When a Ga atom (bonded to 5 O; 3.09 Å from the defect) at an O vacancy holding one H (charge -1; as H on metal; the missing O was bonded to 1 In and 2 Ga; nearest metals Ga at 1.7 Å, In at 1.8 Å, Ga at 2.3 Å, Ga at 3.2 Å and Ga at 3.3 Å) in amorphous 1:4:1 indium-gallium-zinc oxide is calculated with HSE06 on r²SCAN geometries (remark: such values missed their lab check; a learned potential made the glass; metals trap two of the electrons, and in HSE06 such forms are almost never as stable as charge +1), the ⁷¹Ga quadrupole coupling constant (C_Q) is -19.5 MHz. We ran HSE06 on Na substituting for Sn (Na_Sn) in α-tin monoxide [P4/nmm, no. 129] (Δμi = 0 for all elements, relative to the elemental phases) (remark: an unsure finite-size correction; not checked against measurements) and found that its formation energy for EF in the middle of the band gap is -1.23 eV, its stable charge state q at midgap EF is -1 e and its formation energy (charge -1, Fermi level at VBM) is -1.05 eV. We ran HSE06 on r²SCAN geometries on an O atom (bonded to 3 Ga; 3.02 Å from the defect) at interstitial H (charge -1; as H on metal; nearest metals Ga at 1.6 Å, Zn at 1.8 Å, Ga at 3.0 Å, Ga at 3.3 Å and Zn at 3.4 Å) in amorphous In-Ga-Zn oxide (In:Ga:Zn = 1:3:2) (remark: such values missed their lab check; a learned potential made the glass; usually not the lowest form at this charge) and found that its nuclear quadrupole coupling constant C_Q of ¹⁷O is 6.16 MHz. We ran r²SCAN with HSE06 band edges on an interstitial Ag atom (Ag_i) in rutile tin dioxide (remark: a lower state may be missing; less sure for a partly filled d or f shell; the host's gap may be too narrow) and found that its (+2/+1) defect level above the top of the valence band is 1.43 eV and its (+2/+1) defect level below the bottom of the conduction band is 1.42 eV. When the reaction SiH4* → SiH3* + H* on Si-terminated ZrSi2(021) (axes c < a < b) is calculated with optB88-vdW//rev-vdW-DF2 (remark: not checked against measurements), the reaction energy for separately adsorbed reactants and products is -1.26 eV. We ran r²SCAN on tungsten disilicide (WSi2) [I4/mmm, no. 139] (C11b, tension ∥ [110], all other σij = 0) (remark: past the first instability in r2SCAN) and found that its minimum eigenvalue of the acoustic tensor at 12.5% tensile strain is 79.0 GPa, its minimum eigenvalue of the acoustic tensor at 15% tensile strain is -119.2 GPa and its minimum eigenvalue of the acoustic tensor at 17.5% tensile strain is -25.9 GPa. When the reactant complex of the gas-phase abstraction ScBr3 + H → ScBr2 + HBr (doublet) is calculated with ωB97X-D3(BJ), the ΔS(298 K, 1 bar) relative to separated reactants is -84.1 J/(mol K), the internuclear distance R(Sc–H) of the additional bond between the two reactant fragments is 1.97 Å, the Sc-H MBO (additional reactant–reactant bond) is 0.49, the sum of Hirshfeld charges on the atoms of the first reactant is 0.00 e and the net spin population (α − β) on the first reactant moiety is 0.65. We ran r²SCAN on a vacant O site with 2 of the surrounding O atoms replaced by 2 N near the SiO2/InGaZnO4 interface (both amorphous, model 2) (a-InGaZnO4 side of interface 1, d = 2.3 Å) (remark: one site in one model; the defect moves or rebonds away from this site; an unsure charge correction; a lower structure may be missing; a nearby site is lower; a lower state of another sort isn't counted; includes a wider rearrangement of the stack; its depth differs with its charge; not checked against measurements) and found that its passivation reaction energy, atom exchange with N2 and O2 molecules, negative for an exothermic reaction, with the Fermi level at mid-gap of amorphous InGaZnO4 is 6.56 eV. We ran transition-state theory on optB88-vdW//r²SCAN+rVV10 on the reaction O-H* + SiH3Me → O-SiH2Me* + H2 (SiH3Me = methylsilane) on methylated amorphous SiO2 (a model of SiOCH), with 2.8 Si-CH3 and 1.4 OH per nm² (1.45 nm² cell, gas at 10 Pa) (remark: r2SCAN+rVV10 missed its lab check on sticking probabilities; one patch of a glass that a learned potential made; the slab may have a lower form) and found that its Arrhenius activation energy at 250 °C, relative to the adsorbed state is 1.58 eV, its log10(k/s⁻¹) from the adsorbed state at 250 °C is -3.9, its base-10 logarithm of the reverse rate coefficient in s⁻¹ at 250 °C is -13.5 and its log10 γ (γ = reaction probability per collision) at 250 °C is -14.5. We ran r²SCAN on diffusion of H along the fcc Ag Σ5 (310)[001] symmetric tilt GB (remark: this method missed its lab check) and found that its Em(H_i) along [001] is 0.09 eV and its Em(H_i) along [1-30] is 0.17 eV. We ran LAK on r²SCAN geometries on Ge-site-doped SiGe (F-43m) with 3.7×10²⁰ B atoms per cm³ (1.56% of that sublattice) (atomically ordered alloy, neutral dopants on a regular lattice, r2SCAN cell of the dopant-free crystal, SOC off) (remark: not checked against measurements) and found that its Fermi energy below the valence band edge for jellium doping of the pure host to the same hole density is 0.187 eV. We ran r²SCAN ΔSCF on an O atom (neighbours Ga at 1.82 Å (which has 4 O), Zn at 1.89 Å (4 O), Zn at 1.94 Å (4 O)) in amorphous In-Ga-Zn oxide (In:Ga:Zn = 1:1:4) (defect-free, quenched sample 4) (remark: not checked against measurements; a learned potential made the glass) and found that its ΔBE(O 1s) relative to the O mean in the defect-free film is -0.13 eV. When the vacancy-Al pair (V_C–Al_Si) in 4H-silicon carbide (4H polytype, charge 0, spin 1/2, on the hexagonal site of C and the quasi-cubic site of Si, about Cs symmetry, nucleus: Si with 4 C at 1.88 to 1.89 Å, 6.27 Å from the atom with the most spin, mean of 2 alike) is calculated with r²SCAN on HSE06 geometries (remark: the isotropic part lacks core polarization), the Fermi-contact hyperfine coupling a for silicon-29 is -16.8 MHz and the anisotropic ²⁹Si hyperfine constant b (A∥ = a + 2b) is -1.24 MHz. We ran r²SCAN+rVV10//rev-vdW-DF2 on the elementary step CH2CHCHCH2O* + * → CH2CHCHCH2* + O* on Ir(211) (remark: the same calculation in rev-vdW-DF2 missed its lab check) and found that its transition-state energy relative to the adsorbed reactant is 1.27 eV. We ran r²SCAN on the vacancy-Y pair (V_Al–Y_Al) in w-aluminum nitride (μ_tot(q = -2) = 1 μB, μ_tot(q = -3) = 0 μB, q = -2 in a metastable atomic configuration) (remark: the carrier changes its orbital on the way; such barriers missed their lab check, and real ones can be far lower) and found that its height of the crossing point above the initial-state minimum in the configuration coordinate diagram, electron capture at q = -2 is 2.44 eV, its Marcus barrier for electron capture in charge state -2 is 1.52 eV and its Marcus-theory energy barrier to hole capture, initial charge -3 is 0.92 eV. We ran r²SCAN+rVV10//rev-vdW-DF2 on SiHF2* dissociation into SiF2* and H* on the Si-terminated C49-TiSi2(021) surface (a < c < b) (remark: the same calculation in rev-vdW-DF2 missed its lab check; the barrier may be too low, as DFT didn't follow the whole path) and found that its transition-state energy relative to the adsorbed reactant is 0.61 eV. When cleavage through a sheet of In on Co sites in the (0001) plane of cobalt (Co) [P63/mmc, no. 194] (indium sheet concentration 4.78/nm², equivalent to 1 in every 4 primitive planar cells, neutral supercell, split at an interlayer distance of 1.98 Å) is calculated with r²SCAN on rescaled PBEsol geometries (remark: the same calculation in PBEsol missed its lab check), the change in relaxed work of separation per In atom (bulk-to-surface segregation energy, negative if embrittling) is -2.37 eV and the change in relaxed work of separation ΔW_sep/W_sep,0 relative to the pure crystal is -41.1 %. When copper disulfide (CuS2) [Pnnm, no. 58] (at the r2SCAN equilibrium geometry, lattice constants ordered c < a < b) is calculated with HSE06 + Boltzmann transport with a constant mean free path (remark: not checked against measurements), the Δρ⊥/ρ0 (orbital, averaged over three axes, Bλ = 100 T·nm) is 0.32 %, the Δρ⊥/ρ0 (orbital, averaged over three axes, Bλ = 1000 T·nm) is 11 %, the orbital Δρ/ρ (B ∥ I, three-axis average, Bℓ = 100 T nm) is 0.19 % and the orbital Δρ/ρ (B ∥ I, three-axis average, Bℓ = 1000 T nm) is 6.3 %. We ran PBEsol on RuZrAs [P-62m, no. 189] (r²SCAN geometry) and found that its ρλ along the a axis at constant λ is 34.6 ×10⁻¹⁶ Ω m², its (ρ₀λ)_c, constant mean free path is 7.71 ×10⁻¹⁶ Ω m² and its ρ·λ (constant-MFP model, with ρ taken as 3/Tr σ) is 16.0 ×10⁻¹⁶ Ω m². We ran r²SCAN on an O atom (bonded to 3 In; 3.96 Å from the defect) at interstitial H (charge -1; as H on metal; nearest metals In at 2.0 Å, In at 2.0 Å, In at 2.6 Å, In at 2.8 Å and In at 3.4 Å) in In2O3 in the amorphous state (remark: such values missed their lab check; a learned potential made the glass; usually not the lowest form at this charge) and found that its nuclear quadrupole coupling constant C_Q of ¹⁷O is 3.55 MHz and its asymmetry parameter η of the electric field gradient tensor is 0.32. When the gas-phase dissociative electron attachment e⁻ + Ru(CO)2(PMe3) → Ru(CO)(PMe3)⁻ + CO is calculated with PBE0-D3(BJ)//ωB97X-D3(BJ) (remark: not checked against measurements), the 0 K thermochemical threshold energy is 1.51 eV. When the vacancy-C pair (V_O–C_O) in baddeleyite-type hafnia (-1 charge state, spin-1/2, at O sites with 4 and 3 Hf neighbors at average distances of 2.20 and 2.08 Å respectively, near-C1 symmetry) is calculated with PBEsol on HSE06 geometries, the N↑ − N↓ summed over all C atoms is 0.06 electrons, the N↑ − N↓ summed over all Hf atoms is 0.65 electrons and the N↑ − N↓ summed over all O atoms is 0.29 electrons. We ran r²SCAN + dilute-defect thermodynamics with r²SCAN vibrations on a native Si interstitial (Si_i) in lanthanum disilicide (LaSi2) [I41/amd, no. 141] (most favourable hollow-site position identified, excluding dumbbell configurations) (remark: not checked against measurements) and found that its lg cd at thermal equilibrium, 400 °C, stoichiometric material, cd per lattice site is -16.9, its log10 of the equilibrium defect site fraction (per lattice site) at 400 °C, 0.2 at.% La excess is -20.5 and its log10 of the equilibrium defect site fraction (per lattice site) at 400 °C, 0.2 at.% Si excess is -15.1. We ran r²SCAN ΔSCF on r²SCAN+rVV10 geometries on a surface Si atom (bonded to O and 2 N, and to O of the adsorbate; 2.1 Å below the adsorbate-free surface's top heavy atom) beside reacted MeCHO (turned into C2H6NO (with NH2 from the slab, on Si)) on amorphous Si2N2O with 1.7 NH2, 3.4 OH and 3.4 NH per nm² (θ = 0.85 nm⁻²) (remark: its lab check passed, but had no case like this; one small patch, and a learned potential made the glass; the surface is metastable, as it has a lower form; other products may be lower) and found that its silicon 2p3/2 ionisation energy referred to the adsorbate-free surface's vacuum level after calibration against a single measured line is 107.26 eV, its Si 2p3/2 core-level shift with respect to the substrate line is 0.60 eV, its Si 2p3/2 XPS shift due to initial-state effects, measured from the substrate's own peak is 0.53 eV and its final-state term of ΔEB(Si 2p3/2) relative to the substrate peak is 0.07 eV.